At the HSE06 level, Al_Ge in a puckered GeS single layer without substrate (remark: not checked against measurements) shows a formation energy when neutral (from fcc Al and diamond-structure Ge) of -0.72 eV.
At the rev-vdW-DF2 level, nickel atom replacing molybdenum next to a missing sulfur atom in a free-standing 2H-MoS₂ monolayer (remark: not checked against measurements) shows a formation energy when neutral (from fcc Ni, bcc Mo and α-S) of 5.49 eV.